* bare Mo(110), ordered monolayer of the thiol C18H38S (R-SH → RS* + ½ H2, R = octadecyl), 3.58 molecules per nm², 1 per cell: optB88-vdW on rev-vdW-DF2 geometries (remark: this kind of calculation missed its lab check; such changes were mostly too negative; noisy by about 0.05 eV) Φ_coated − Φ_uncoated -1.58 eV
* adsorbate-free TiN(100), ordered monolayer of the phosphonic acid C10H6F17O3P (R-PO(OH)2 → RPO3H* + ½ H2, R = 1H,1H,2H,2H-perfluorodecyl), 3.74 molecules per nm², 2 per cell: BEEF-vdW on rev-vdW-DF2 geometries (remark: this kind of calculation missed its lab check; such changes were mostly too negative) Φ_coated − Φ_uncoated 1.83 eV
* bare W(110) surface, ordered monolayer of the thiol C8H18S (R-SH → RS* + ½ H2, R = octyl), 4.72 molecules per nm², 1 per cell: BEEF-vdW on rev-vdW-DF2 geometries (remark: this kind of calculation missed its lab check; such changes were mostly too negative) Φ_coated − Φ_uncoated -1.96 eV
* adsorbate-free monoclinic ZrO2(-111) surface, ordered monolayer of the phosphonic acid C18H39O3P (R-PO(OH)2 → RPO3H* + H*, R = octadecyl, H* on a surface anion), 2.25 molecules per nm², 1 per cell: r²SCAN+rVV10 on rev-vdW-DF2 geometries (remark: this kind of calculation missed its lab check; such changes were mostly too negative; protons moved, so the layer isn't quite the equation's product) surface-dipole contribution to the work function change on coating (vacuum-level step, no band bending) -1.02 eV
* bare Cu(111) surface, ordered monolayer of the carboxylic acid C3H6O2 (R-COOH → RCOO* + ½ H2, R = ethyl), 4.55 molecules per nm², 1 per cell: r²SCAN+rVV10 on rev-vdW-DF2 geometries (remark: this kind of calculation missed its lab check; such changes were mostly too negative) Φ_coated − Φ_uncoated -1.12 eV
* adsorbate-free monoclinic HfO2(-111) surface, ordered monolayer of the carboxylic acid C12H24O2 (R-COOH → RCOO* + H*, R = undecyl, H* on a surface anion), 2.29 molecules per nm², 1 per cell: BEEF-vdW on rev-vdW-DF2 geometries (remark: this kind of calculation missed its lab check; such changes were mostly too negative) surface-dipole contribution to the work function change on coating (vacuum-level step, no band bending) -1.38 eV
* clean α-Al2O3(0001) surface, ordered monolayer of the phosphonic acid C12H27O3P (R-PO(OH)2 → RPO3H* + H*, R = dodecyl, H* on a surface anion), 2.56 molecules per nm², 1 per cell: r²SCAN+rVV10 on rev-vdW-DF2 geometries (remark: this kind of calculation missed its lab check; such changes were mostly too negative; protons moved, so the layer isn't quite the equation's product; includes a rearrangement of the surface) surface-dipole contribution to the work function change on coating (vacuum-level step, no band bending) -0.26 eV
* SiO2(101) (α-cristobalite, 4.9 single Si-OH/nm²), ordered monolayer of the silanetriol C7H10O3Si (O-H* + R-Si(OH)3 → O-Si(OH)2R* + H2O, R = benzyl), 2.45 molecules per nm², 1 per cell: rev-vdW-DF2 (remark: this kind of calculation missed its lab check; such changes were mostly too negative; the silanes aren't cross-linked) surface-dipole contribution to the work function change on coating (vacuum-level step, no band bending) -1.14 eV
* bare Ru(0001) surface, ordered monolayer of the sulfonic acid C4H10O3S (R-SO3H → RSO3* + ½ H2, R = butyl), 4.54 molecules per nm², 2 per cell: rev-vdW-DF2 (remark: this kind of calculation missed its lab check; such changes were mostly too negative) Φ_coated − Φ_uncoated -3.07 eV
* clean anatase TiO2(101) surface, ordered monolayer of the alcohol C4H10O (R-OH → RO* + H*, R = butyl, H* on a surface anion), 2.58 molecules per nm², 1 per cell: BEEF-vdW on rev-vdW-DF2 geometries (remark: this kind of calculation missed its lab check; such changes were mostly too negative; protons moved, so the layer isn't quite the equation's product) surface-dipole contribution to the work function change on coating (vacuum-level step, no band bending) -1.85 eV
* bare Co(0001) surface, ordered monolayer of the carboxylic acid C7H6O2 (R-COOH → RCOO* + ½ H2, R = phenyl), 3.81 molecules per nm², 2 per cell: r²SCAN+rVV10 on rev-vdW-DF2 geometries (remark: this kind of calculation missed its lab check; such changes were mostly too negative) Φ_coated − Φ_uncoated -1.66 eV
* adsorbate-free monoclinic WO3(001) surface, ordered monolayer of the alcohol C12H26O (R-OH → RO* + H*, R = dodecyl, H* on a surface anion), 3.69 molecules per nm², 2 per cell: rev-vdW-DF2 (remark: this kind of calculation missed its lab check; such changes were mostly too negative; protons moved, so the layer isn't quite the equation's product) surface-dipole contribution to the work function change on coating (vacuum-level step, no band bending) -1.99 eV
* adsorbate-free Cu2O(111), ordered monolayer of the phosphonic acid C11H25O3P (R-PO(OH)2 → RPO3H* + H*, R = undecyl, H* on a surface anion), 3.23 molecules per nm², 1 per cell: optB88-vdW on rev-vdW-DF2 geometries (remark: this kind of calculation missed its lab check; such changes were mostly too negative; a non-stoichiometric surface may be more stable; includes a rearrangement of the surface) surface-dipole contribution to the work function change on coating (vacuum-level step, no band bending) -0.84 eV
* (111) face of Si with one Si–H bond per top-layer atom, ordered monolayer of the alkene C20H40 (Si-H* + R-CH=CH2 → Si-CH2CH2R*, R = octadecyl), 3.91 molecules per nm², 2 per cell: BEEF-vdW on rev-vdW-DF2 geometries (remark: this kind of calculation missed its lab check; such changes were mostly too negative) surface-dipole contribution to the work function change on coating (vacuum-level step, no band bending) -0.75 eV